## o-Hf0.5Zr0.5O2 (Pca2₁, polar), on a (011) polar-phase template at 0% epitaxial strain, in its own energetically favored orientation, one Hf16Zr16O64 quasirandom configuration
r2SCAN+rVV10 results
average effective coordination number of Hf: 6.8
average first-shell bond length of Hf: 2.133 Å
average effective coordination number of Zr: 6.8
average first-shell bond length of Zr: 2.146 Å
average effective coordination number of O: 3.4
average first-shell bond length of O: 2.138 Å

## monoclinic P21/c HfO2 with 1.56% anion-site C doping and 1.56% of O sites vacant for charge compensation, σ = 0, Hf32CO62 supercell
r2SCAN+rVV10 results
average effective coordination number of Hf: 6.6
average first-shell bond length of Hf: 2.126 Å
average effective coordination number of O: 3.4
average first-shell bond length of O: 2.127 Å
average effective coordination number of C: 3.9
average first-shell bond length of C: 2.139 Å

## layered Ruddlesden-Popper perovskite Ba5Hf4O13, I4/mmm, stress-free
r2SCAN+rVV10 results
remark: not checked against measurements
effective CN of Hf atoms: 6
greatest distance of any Hf atom from its ideal site: 0.03 Å
greatest distance of any O atom from its ideal site: 0.03 Å